Simulation summary

1. Sr2Cu2Zn3 [C2/m]: r²SCAN interband contribution to ε_2 at 0.5 eV 69, interband contribution to ε_2 at 0.75 eV 48, interband contribution to ε_2 at 1 eV 37, interband contribution to ε_2 at 1.25 eV 22, interband contribution to ε_2 at 1.5 eV 14, interband contribution to ε_2 at 2 eV 9.3
2. Pt3In2Bi [Cmcm]: r²SCAN interband contribution to ε_2 at 3 eV 11, interband contribution to ε_2 at 5 eV 7.4
3. Sr2InGa7 [P-4m2]: r²SCAN interband contribution to ε_2 at 0.5 eV 54, interband contribution to ε_2 at 0.75 eV 30, interband contribution to ε_2 at 1 eV 17, interband contribution to ε_2 at 1.25 eV 18, interband contribution to ε_2 at 1.5 eV 25, interband contribution to ε_2 at 2 eV 27
4. ScCuGe [Pnma]: r²SCAN interband contribution to ε_2 at 3 eV 14, interband contribution to ε_2 at 5 eV 9.2
5. Y5Te5Se2 [C2/m]: r2SCAN+rVV10 interband contribution to ε_2 at 0.5 eV 4.8, interband contribution to ε_2 at 0.75 eV 4.4, interband contribution to ε_2 at 1 eV 4.7, interband contribution to ε_2 at 1.25 eV 3.3, interband contribution to ε_2 at 1.5 eV 1.7, interband contribution to ε_2 at 2 eV 1.1
6. PaSnN [P4/nmm]: r²SCAN interband contribution to ε_2 at 3 eV 12, interband contribution to ε_2 at 5 eV 9.5
7. Pd3Cu2Au2 [C2/m]: r²SCAN interband contribution to ε_2 at 3 eV 10, interband contribution to ε_2 at 5 eV 5.2
8. YPd2Ga2 [I4/mmm]: r²SCAN interband contribution to ε_2 at 0.5 eV 70, interband contribution to ε_2 at 0.75 eV 41, interband contribution to ε_2 at 1 eV 31, interband contribution to ε_2 at 1.25 eV 22, interband contribution to ε_2 at 1.5 eV 16, interband contribution to ε_2 at 2 eV 8.4
9. LuRuB4 [Pbam]: r²SCAN interband contribution to ε_2 at 0.5 eV 35, interband contribution to ε_2 at 0.75 eV 25, interband contribution to ε_2 at 1 eV 20, interband contribution to ε_2 at 1.25 eV 18, interband contribution to ε_2 at 1.5 eV 14, interband contribution to ε_2 at 2 eV 14
10. Au3InSn [P21/m]: r²SCAN interband contribution to ε_2 at 0.5 eV 118, interband contribution to ε_2 at 0.75 eV 81, interband contribution to ε_2 at 1 eV 52, interband contribution to ε_2 at 1.25 eV 37, interband contribution to ε_2 at 1.5 eV 28, interband contribution to ε_2 at 2 eV 18
11. ScCo4In [F-43m]: r²SCAN interband contribution to ε_2 at 0.5 eV 103, interband contribution to ε_2 at 0.75 eV 61, interband contribution to ε_2 at 1 eV 35, interband contribution to ε_2 at 1.25 eV 23, interband contribution to ε_2 at 1.5 eV 20, interband contribution to ε_2 at 2 eV 23
12. Hf3Cu4Si4 [Immm]: r²SCAN interband contribution to ε_2 at 0.5 eV 57, interband contribution to ε_2 at 0.75 eV 24, interband contribution to ε_2 at 1 eV 20, interband contribution to ε_2 at 1.25 eV 18, interband contribution to ε_2 at 1.5 eV 18, interband contribution to ε_2 at 2 eV 19